Calculations on the reaction [C11H19O2]* + Hf(NMe2)4 → NMe2* + [C11H19O2]Hf(NMe2)3 (Hf(NMe2)4 = tetrakis(dimethylamido)hafnium) at a full inhibitor layer of 2,2,6,6-tetramethyl-3,5-heptanedione (enol) (bound by Hthd + NH2* → C11H19O2* + NH3; 1.7 per nm²), less one molecule per cell, on amorphous Si3N4 surface with 4.3 NH2 nm⁻² and 4.3 NH nm⁻² (in-plane cell area 1.16 nm²) with HSE06-D3(BJ)//r²SCAN+rVV10 (remark: not checked against measurements; from a constrained structure, not a true saddle; its edge-sharing tetrahedra may be unusually reactive; one patch of a glass that a learned potential made; other bonds change too; the reference layer relaxed to a lower form; the slab has a lower form) yield a ΔETS (vs. separated reactants) of 4.37 eV and a surface reaction barrier starting from the adsorbed state of 5.51 eV. With LAK on r²SCAN geometries, we obtain for a Ga atom (neighbours O at 1.83, 1.84 and 1.91 Å; nearest metal Zn at 3.12 Å; 1.85 Å from the defect) with the most spin in its sphere at an O vacancy (charge +1; the missing O was bonded to 2 Ga and 1 Zn; nearest metals Ga at 1.8 Å, Zn at 2.0 Å, In at 2.5 Å, Ga at 3.0 Å and Zn at 3.2 Å) in a-InGaZnO (In:Ga:Zn = 2:3:1) (remark: a learned potential made the glass; it may ionize in a larger cell; this form is never the stable one in HSE06) a s-orbital spin population in the atom's PAW sphere of 0.110 electrons, a p-electron spin moment of the atom within its PAW sphere of 0.091 electrons and a net spin of d character in the atom's projector augmented-wave sphere of 0.005 electrons. With CCSD(T)//ωB97X-D3(BJ), we obtain for gaseous CoOI2 (name: diiodooxocobalt) (remark: not checked against measurements; a ground state's spin is unsure) a vertical ionization energy of 8.81 eV, an ionization energy (adiabatic, cation rearranged) of 8.49 eV and an electron affinity (adiabatic) of 4.75 eV. Calculations on 1.56 at.% Al-substituted Si (Fd-3m, impurity density 7.7×10²⁰ cm⁻³) (periodically repeated neutral dopants, lattice constants fixed at the undoped r2SCAN values, no SOC) with r2SCAN (remark: not checked against measurements) yield a calculated intrinsic band gap of the host material of 0.779 eV. Calculations on a Ga atom (bonded to 4 O; 3.01 Å from the defect) at interstitial H (charge -1; as H on metal; nearest metals Zn at 1.7 Å, Zn at 1.8 Å, In at 2.6 Å, In at 2.9 Å and Ga at 3.0 Å) in a-InGaZnO (In:Ga:Zn = 5:1:6) with HSE06 on r²SCAN geometries (remark: such values missed their lab check; a learned potential made the glass; usually not the lowest form at this charge; the sign means little, as η is near 1) yield a C_Q(⁷¹Ga) of -20.0 MHz. With LAK on r²SCAN geometries, we obtain for phosphorus-doped 4H-SiC (P6_3mc) with [P_C] = 3.8×10²⁰ cm⁻³ (0.781% of that sublattice) (ordered neutral k-site dopants, 4 Si neighbors, undoped-host lattice (r2SCAN), site sym. 3m, w/o SOC) (remark: not checked against measurements; another form is close in energy, and other methods may prefer it) a number of conduction electrons per impurity atom of 1. With RPBE//rev-vdW-DF2, we obtain for MoOI/Mo(321) (remark: the same calculation in rev-vdW-DF2 missed its lab check) an adsorption energy (negative values indicate binding) of -5.96 eV and a formation energy w.r.t. Mo(s) + HI(g) + H2O(g) + H2(g) of -3.26 eV. With ωB97M-V//ωB97X-D3(BJ), we obtain for FeCl2(CO) → FeCl(CO) + Cl (gas phase) (remark: not checked against measurements) a bond dissociation energy at 0 K of 3.74 eV. With r²SCAN+rVV10, we obtain for SiH3(NMe2) adsorbed on bare θ-TaN(0001), ending in Ta (adsorbed as the whole molecule, 1.12 per square nanometre) (remark: this method missed its lab check; the surface is metastable, as it has a lower form; at best metastable, as a reacted form is lower in r2SCAN+rVV10) an E_ads (negative for stable adsorption) of -3.96 eV. With LAK on r²SCAN geometries, we obtain for an In atom (bonded to 5 O at 2.05 to 2.29 Å) in a-InGaZnO (In:Ga:Zn = 1:2:1) (non-defective cell, melt-quench realization 4) (remark: such values missed their lab check, which had only other elements; a learned potential made the glass) an indium-115 quadrupolar coupling C_Q of 117 MHz. With transition-state theory on r²SCAN+rVV10, we obtain for the reaction PhPO3H2 → C6H6O3P* + H* (by C-H scission; PhPO3H2 = phenylphosphonic acid) on bare Ru(0001) (1.01 nm² cell, gas at 10 Pa) (remark: this method missed its lab check on sticking probabilities; with estimated vibrations) a log10 of the pre-exponential factor for the reaction from the adsorbed state in s⁻¹ at 250 °C of 12.6 and a log10 of the first-order rate constant for reaction of the adsorbed species, in s⁻¹, at 250 °C of 6.1. Calculations on the elementary step cyclo[C(CH2CH3)(SiCl)CHCHCHCH]* → cyclo[C(CH2CH3)(Si)CHCHCHCH]* + Cl* on the Ni/Si-terminated NiSi(111) surface with rev-vdW-DF2 (remark: this method missed its lab check; the surface itself rearranges; the barrier may be too low, as DFT didn't follow the whole path) yield an Ea from the adsorbed reactant of 0.58 eV. With r²SCAN+SOC + Boltzmann transport with a constant mean free path, we obtain for NaTl [Cmcm, No. 63] (crystal structure from r²SCAN, lattice constants ordered c < b < a) (remark: not checked against measurements) a three-axis average of the transverse orbital MR at a field-mean free path product of 100 T nm of 3.2 %, a three-axis average of the transverse orbital MR at a field-mean free path product of 1000 T nm of 78 %, an ordinary (orbital) longitudinal magnetoresistance averaged over three axes at a field–mean-free-path product of 100 T nm of 0.91 % and an ordinary (orbital) longitudinal magnetoresistance averaged over three axes at a field–mean-free-path product of 1000 T nm of 18 %. Calculations on the Si-terminated ZrSi2(021) surface with an adsorbed CH layer (lattice constants c < a < b) (slab cell with a surface area of 0.92 nm²) with rev-vdW-DF2 (remark: the surface itself rearranges) yield a work function of the adsorbate-covered surface at 8.7 per nm² of 3.99 eV, an average QTAIM (Bader) charge per adsorbate at 8.7 nm⁻² of -1.74 e, a work function of the adsorbate-covered surface at 10.9 per nm² of 3.92 eV and an average QTAIM (Bader) charge per adsorbate at 10.9 nm⁻² of -1.77 e. Calculations on an ordered monolayer of the thiol C6HF5S (R-SH → RS* + ½ H2, R = pentafluorophenyl) on bare Au(111) (2.75 molecules per nm², 1 per cell) with rev-vdW-DF2 (remark: without the metal adatoms that real thiolates bind; without the herringbone reconstruction) yield a ⟨N_bonds⟩ (molecule–surface) of 2 per molecule and a mean bond length between adsorbate S and surface Au of 2.51 Å. With harmonic transition-state theory on optB88-vdW//rev-vdW-DF2, we obtain for Si2H6(a) + Cl(a) → SiH3SiH2(a) + HCl(a) on Mo3Si(110) (Si-terminated) (remark: the same calculation in rev-vdW-DF2 missed its lab check on barriers; an adsorbate has partly split) a log10 k_fwd (s⁻¹ per site, unit coverages) at 200 °C of 7.2, a log10 k_fwd (s⁻¹ per site, unit coverages) at 300 °C of 8.2, a log10 k_fwd (s⁻¹ per site, unit coverages) at 400 °C of 8.8 and a log10 of the site-normalized backward rate constant in s⁻¹ at unit coverages, 300 °C of 12.0. With scalar-relativistic r²SCAN, we obtain for the isolated neutral Ni–Cs diatomic system (lowest electronic state found, head-on collision, vs. center-of-mass energy) (remark: not checked against measurements) a r_min at 1 eV of 1.859 Å, a r_min at 3 eV of 1.742 Å, a r_min at 10 eV of 1.555 Å, a r_min at 30 eV of 1.341 Å, a r_min at 100 eV of 1.087 Å and a r_min at 300 eV of 0.867 Å. With ωB97M-V/SMD//B3LYP-D4 with 12 explicit outer waters and a learned potential's vibrations, we obtain for the aqueous conversion of [Hg(H2O)6]²⁺ (octahedral, singlet) to [Hg(H2O)7]²⁺ (capped octahedral, singlet) (equation balanced using liquid H2O) (remark: not checked against measurements; unsure by about 10 kJ/mol) a ΔG° at 25 °C of 2.0 kJ mol⁻¹. Calculations on a zero-bias (short-circuit) wurtzite AlN(0001) capacitor with two MoO2-terminated SrMoO3(001) contacts (8 cation planes thick, cubic perovskite SrMoO3 strained to fit the film, single domain) with r²SCAN+rVV10 (remark: not checked against measurements; an electrode reconstructed; an interface reacted; sensitive to spin) yield an internal electric field along the film normal (positive along the polarization) of -7.7 MV/cm. With rev-vdW-DF2, we obtain for the reaction Al(N(CH3)2)Cl2* → AlCl2* + N(CH3)2* on Al-terminated θ-CuAl2(001) (remark: this method missed its lab check) an Ea from the adsorbed reactant of 0.99 eV and an apparent activation energy relative to the gas-phase reactant of -1.30 eV. Calculations on an interstitial C atom in zinc-blende SiGe (an ordered alloy, charge -1, spin 1/2, about Cs symmetry, nucleus: Si with 1 C at 1.78 Å and 3 Ge at 2.37 to 2.51 Å, 2.79 Å from the atom with the most spin) with r²SCAN on HSE06 geometries yield a Voronoi spin population of the atom of 0.013 electrons. Calculations on t-Hf0.5Zr0.5O2:Mg (P42/nmc) with 9.38% Mg on the cation sublattice and 4.69% charge-compensating V_O on the O sublattice (fully relaxed, single Zr15Hf14Mg3O61 SQS) with r²SCAN+rVV10 (remark: not checked against measurements) yield a calculated VBM–CBM gap (counting any defect levels) of 4.3 eV. With r²SCAN + a Boltzmann size-effect model, we obtain for PdAl [P2_13, No. 198] ((111)-oriented single crystal, current direction [10-1], completely diffuse boundary scattering at the surfaces) (remark: not checked against measurements; its bulk resistivity comes from a calculation that missed its lab check; leaves out conduction by topological surface states) a resistivity at 295 K for a film thickness of 5 nm of 32.2 uOhm cm, a resistivity at 295 K for a film thickness of 10 nm of 22.8 uOhm cm and a resistivity at 295 K for a film thickness of 20 nm of 17.7 uOhm cm. With transition-state theory on r²SCAN+rVV10, we obtain for dimethylbis(methylcyclopentadienyl)hafnium adsorbed on a full inhibitor layer of acetic acid (bound by AcOH + OH* → C2H3O2* + H2O; 6.7 per nm²), less one molecule per cell, on amorphous HfO2 with 6.7 OH/nm² (in-plane cell area 1.19 nm²) (remark: not checked against measurements; one patch of a glass that a learned potential made; with estimated vibrations) a kB T² d ln k_des/dT for molecular desorption at 250 °C of 0.69 eV, a log10 of the attempt frequency for molecular desorption in s⁻¹ at 250 °C of 18.4, a log10[k_des,mol (s⁻¹)] at 150 °C of 10.1, a log10[k_des,mol (s⁻¹)] at 250 °C of 11.7 and a log10[k_des,mol (s⁻¹)] at 350 °C of 12.8.